{"compound": "interstitial C at the coincidence interface of tetragonal WSi2(110) with N-terminated TiN(111)", "system": "one solute atom per 0.71 nm², matched at 4:9 surface cells, rotated by 0.2°, TiN strained by 1.2% and 0.4%", "method": "r²SCAN", "remark": "not checked against measurements; an idealized interface, with no sites tried inside the TiN", "E_seg at the most stable site, relative to a bulk WSi2 interstitial site (negative = bound) [eV]": -4.00}
{"compound": "F_i at the tetragonal WSi2(110)/Ta-terminated WC-type TaN(0001) coincidence-lattice interface", "system": "lowest-energy interstitial position, area per solute 0.71 nm², commensurate at 4:9 surface cells, twist angle of 0.2°, in-plane strains of 3.1% and 2.3% in TaN", "method": "r²SCAN", "remark": "not checked against measurements; an idealized interface, with no sites tried inside the TaN", "ΔE_seg (bulk interstitial reference in WSi2, negative = segregation favored) [eV]": -4.55}
{"compound": "N on an interstitial site at the (211) twin boundary in C11b-structured WSi2", "system": "most stable interstitial site, solute coverage of 1 atom per 0.85 nm²", "method": "r²SCAN", "remark": "not checked against measurements", "ΔE_seg (bulk interstitial reference in WSi2, negative = segregation favored) [eV]": -2.32}